First-principles data

[r2SCAN] Cu3Zn3Ga [Cmmm]: width of the photon-energy range with hyperbolic dispersion = 0.00 eV, average imaginary part of the interband relative permittivity (800–2500 nm) = 33
[r2SCAN] YMg4Pt2 [P4_2/mnm]: width of the photon-energy range with hyperbolic dispersion = 0.00 eV, average imaginary part of the interband relative permittivity (800–2500 nm) = 39